HSE06-D3(BJ)//r²SCAN+rVV10 run on SrTiO₃(001) (tetragonal phase, SrO termination, no adsorbates), etch step CCl4(g) → CCl3 (on 1 Sr) + Cl (on 2 Sr), where the CCl3 is held only through its Cl, with no bond from its C to the surface (CCl4 breaking its C-Cl bond), A = 1.21 nm² per surface cell (remark: not checked against measurements; the path was followed in a higher electronic state) finished: reaction energy relative to the separated reactants = 0.38 eV